DFT results

* triclinic Co1 Ge1 Pd2 Sb7 (No. 1): PBEsol (remark: doubtful: the cell and its end members may not have kept one structure) CoPd2Sb8–CoPd2Ge8 mixing energy (P-1 endmembers as reference) -0.756 meV per atom